First-principles data

## TiGaSn [P1]
r2SCAN meta-GGA results
density: 6.17 g/cm³
energy above competing phases: 118 meV/atom
cohesive energy: 3.85 eV/atom
states at Fermi level: 0.46 per eV per atom

## SmPtGeBr7 [Cmc21]
r2SCAN+rVV10 results
density: 5.44 g/cm³
energy above competing phases: 54 meV/atom

## Fe8O9(OH)6 [Pm]
r2SCAN+U+rVV10 results
density: 4.41 g/cm³
energy above competing phases: 28 meV/atom

## PtSc2O4 [P21/c], spin-restricted
r2SCAN meta-GGA results
density: 7.09 g/cm³
cohesive energy: 6.39 eV/atom

## Ca2La4Ni3N6 [Immm]
r2SCAN meta-GGA results
density: 5.98 g/cm³
cohesive energy: 5.26 eV/atom
states at Fermi level: 0.40 per eV per atom

## W2RuC [P63/mmc]
r2SCAN meta-GGA results
density: 15.77 g/cm³
energy above competing phases: 76 meV/atom
cohesive energy: 7.49 eV/atom
states at Fermi level: 0.41 per eV per atom

## AlMo2N5 [P-1]
r2SCAN meta-GGA results
density: 4.80 g/cm³
energy above competing phases: 129 meV/atom
cohesive energy: 5.46 eV/atom
states at Fermi level: 0.05 per eV per atom

## Cs5KAsI3 [P4/nmm]
r2SCAN meta-GGA results
density: 4.19 g/cm³
energy above competing phases: 45 meV/atom
cohesive energy: 2.29 eV/atom

## LaPtNbO6 [Pc]
r2SCAN meta-GGA results
density: 7.56 g/cm³
energy above competing phases: 52 meV/atom
cohesive energy: 6.12 eV/atom
states at Fermi level: 0.14 per eV per atom

## Ni4SbAs3 [P-3m1]
DFT (PBEsol) results
density: 8.23 g/cm³
energy above competing phases: 34 meV/atom
states at Fermi level: 0.61 per eV per atom

## Ba2Co2O5 [I41/amd]
r2SCAN meta-GGA results
density: 5.61 g/cm³
energy above competing phases: 122 meV/atom
cohesive energy: 5.03 eV/atom

## Rh3F4 [P-1]
r2SCAN meta-GGA results
density: 7.39 g/cm³
energy above competing phases: 84 meV/atom
cohesive energy: 4.13 eV/atom
states at Fermi level: 0.37 per eV per atom